| crystal | symmetry | case | method | result |
|---|---|---|---|---|
| Ti3Cu2 | I4/mmm | - | r2SCAN | electronic DOS in a window of about ±0.2 eV centered on the Fermi energy 1.034 states/eV per atom |
| AcCd2BiO6 | R3 | Ag substituting for Cd (site 2 of 2), 1 in 6 | HSE06 | calculated largest spacing between adjacent energy levels near the Fermi level 1.920 eV; calculated E$_{gap}$ (HOMO-LUMO) 1.050 eV; total magnetic moment per cell 1 μB; highest spin moment of any atom 0.456 μB |